SrPdSb2O6 [R3] | HSE06 | calculated smallest direct gap 1.543 eV
Ba2SrZr2PbO9 [P-3m1] | LDA | calculated smallest direct gap 3.330 eV
RbSc5Te8 [C2/m], under uniaxial strain of -2% in the [100] direction | HSE06 | calculated smallest direct gap 1.195 eV
IrTe6I3 [R-3c] | HSE06@PBE | calculated smallest direct gap 1.289 eV